Calculated properties

* TiWO3 in C2/m, no. 12, (100) surface, d_slab = 10.4 Å: r²SCAN surface energy σ 1.3 J/m²
* FePd5Cu6 in Immm, no. 71, (001) surface, d_slab = 11.5 Å: GGA-PBEsol surface energy σ 1.7 J/m²
* MoCu in P4/mmm, no. 123, (110) surface, d_slab = 9.1 Å: GGA-PBEsol surface energy σ 2.7 J/m²
* Ti3Ga2N in P4132, no. 213, (001) surface, d_slab = 8.5 Å: GGA-PBEsol density of states within about 0.2 eV of the Fermi energy 0.754 states/eV per atom